Computed values

At the PBE level, a 2D sheet of Br2 Cr1 O2 V1 (remark: doubtful) shows an electron work function of 5.19 eV.
According to PBE, the (110) surface of LiPdAgIn intermetallic in F$\bar{4}$3m (9.0 Å film) has an electron work function of 4.19 eV.
According to PBEsol, a (101) film of CuO (about 8 Å thick, with Se for the outermost O) has an electron work function of 4.92 eV.
At the PBEsol level, the (10$\bar{1}$0) surface of PdNi intermetallic in R$\bar{3}$m (6.1 Å film) shows an electron work function of 5.04 eV.